Formula & System & Method & Remark & Result \\
\hline
amorphous SiO2 with 4.1 OH per nm² & bis(ethylcyclopentadienyl)ruthenium adsorbed on a full inhibitor layer of octylphosphonic acid (bound by OctPO3H2 + OH* → PC8H18O3* + H2O; 4.1 per nm²), less one molecule per cell,, 1.45 nm² cell, gas at 10 Pa & transition-state theory on HSE06-D3(BJ)//r²SCAN+rVV10 & not checked against measurements; one patch of a glass that a learned potential made; the reference layer relaxed to a lower form; the slab has a lower form; with estimated vibrations & log10 θ$_{eq}$ of the intact molecule at 250 °C, neglecting reactions -8.2 \\
amorphous HfO$_2$ with 6.7 OH/nm² & HfCl4 adsorbed on a full inhibitor layer of pinacolborane (bound by HBpin + H* → BC6H12O2* + H2; 3.3 per nm²), less one molecule per cell,, 1.19 nm² slab cell, gas phase at 10 Pa & transition-state theory on optB88-vdW//r²SCAN+rVV10 & not checked against measurements; it binds more strongly between the inhibitors; one patch of a glass that a learned potential made; with estimated vibrations & log10 θ$_{eq}$ of the intact molecule at 250 °C, neglecting reactions -5.8 \\
clean copper (111) surface & HfCl4 adsorbed on a full inhibitor layer of CF3C2H4SH (bound by CF3C2H4SH → C3H4SF3* + ½ H2; 6.1 per nm²), 1.48 nm² slab cell, gas phase at 10 Pa & transition-state theory on rev-vdW-DF2//r²SCAN+rVV10 & not checked against measurements; with estimated vibrations & log10 θ$_{eq}$ of the intact molecule at 250 °C, neglecting reactions -10.6 \\
bare (100) face of TiN & MoO2Cl2 adsorbed on a full inhibitor layer of 1,2-ethanedithiol (bound by ethanedithiol → C2H5S2* + ½ H2; 3.4 per nm²), 1.78 nm² slab cell, gas phase at 10 Pa & transition-state theory on r²SCAN+rVV10 & not checked against measurements; the inhibitors move aside, over an unknown barrier; the reference layer relaxed to a lower form; with estimated vibrations & log10 θ$_{eq}$ of the intact molecule at 400 °C, neglecting reactions 0.0 \\
disordered RuO$_2$ layer on Ru(0001), with 3.8 OH per nm² (a model of ruthenium's native oxide) & bis(ethylcyclopentadienyl)ruthenium adsorbed on a full inhibitor layer of pyridine (bound by pyridine → pyridine*; 1.9 per nm²), less one molecule per cell,, 1.57 nm² slab cell, gas phase at 10 Pa & transition-state theory on rev-vdW-DF2//r²SCAN+rVV10 & not checked against measurements; its electronic state is in doubt; one patch of a glass that a learned potential made; with estimated vibrations & log10 θ$_{eq}$ of the intact molecule at 250 °C, neglecting reactions -3.3 \\
clean tungsten (110) surface & tris(dimethylamino)silane adsorbed on a full inhibitor layer of butanethiol (bound by BuSH → C4H9S* + ½ H2; 6.1 per nm²), less one molecule per cell,, 1.48 nm² slab cell, gas phase at 10 Pa & transition-state theory on optB88-vdW//r²SCAN+rVV10 & not checked against measurements; the reference layer relaxed to a lower form; with estimated vibrations & log10 θ$_{eq}$ of the intact molecule at 250 °C, neglecting reactions -7.9 \\
(2×2) oxygen-covered Ru(0001) surface (¼ ML in threefold hcp sites) & methoxo(methyl)bis(methylcyclopentadienyl)hafnium adsorbed, 1.01 nm² slab cell, gas phase at 10 Pa & transition-state theory on optB88-vdW//r²SCAN+rVV10 & not checked against measurements; crowded by its periodic images & log10 θ$_{eq}$ of the intact molecule at 250 °C, neglecting reactions -3.2 \\
Si(100)(2×1) saturated with one OH/H pair per dimer (all OH on one side of the row) & (cyclopentadienyl)tris(dimethylamido)hafnium adsorbed, 1.18 nm² slab cell, gas phase at 10 Pa & transition-state theory on optB88-vdW//r²SCAN+rVV10 & not checked against measurements & log10 θ$_{eq}$ of the intact molecule at 250 °C, neglecting reactions -6.5 \\